Calculated properties

At the r2SCAN meta-GGA level, monoclinic NaBaAlH6 in No. 14 shows a total magnetic moment per atom of 0.00 μB per atom.
According to DFT (PBEsol), triclinic Tm7Ta8VC16 in No. 2 (remark: 4f moments left out) has a total magnetic moment per atom of 0.00 μB per atom.
At the DFT (PBEsol) level, orthorhombic ThFe2SiC in No. 63 shows a total magnetic moment per atom of 0.00 μB per atom.
At the r2SCAN+rVV10 level, ZrNi4As2 in P42/mnm (remark: the magnetic order is undecided) shows a total magnetic moment per atom of 0.08 μB per atom.
At the HSE06 hybrid DFT level, rhombohedral PaV3O6 in No. 146 shows a total magnetic moment per atom of 0.20 μB per atom.
At the r2SCAN meta-GGA level, orthorhombic Ti3Sn in No. 63 shows a total magnetic moment per atom of 0.00 μB per atom.
According to r2SCAN+rVV10, monoclinic Ge2TeSe in No. 6 has a total magnetic moment per atom of 0.00 μB per atom.
At the HSE06 hybrid DFT level, cubic YSc3O6 in No. 206 shows a total magnetic moment per atom of 0.00 μB per atom.
According to r2SCAN+U, Ca8Cr7SbF40 in P-1 (remark: the magnetic order is undecided) has a total magnetic moment per atom of 0.05 μB per atom.
At the r2SCAN meta-GGA level, Ba3LaIn4 in P4/mmm shows a total magnetic moment per atom of 0.00 μB per atom.
At the PBE0 level, Ca3Al8RhO16 in Cm (remark: the magnetic order is undecided) shows a total magnetic moment per atom of 0.11 μB per atom.
At the r2SCAN+D4 level, rhombohedral Bi4TeS2 in No. 166 shows a total magnetic moment per atom of 0.00 μB per atom.
At the r2SCAN meta-GGA level, rhombohedral Pb3Nb4O13 in No. 160 shows a total magnetic moment per atom of 0.00 μB per atom.
At the r2SCAN meta-GGA level, DyCoSi in Pnma (remark: 4f moments left out) shows a total magnetic moment per atom of 0.00 μB per atom.
At the r2SCAN meta-GGA level, La4Co2Sn5 in Amm2 shows a total magnetic moment per atom of 0.00 μB per atom.
At the r2SCAN+U level, ilmenite-type MnGeO3 shows a total magnetic moment per atom of 0.00 μB per atom.